{"formula": "In2Ga2BAs5", "sg": "I-4m2", "case": "ε_[110] = +1.5%, uniaxial", "xc": "HSE06", "computed band-gap energy [eV]": 0.53}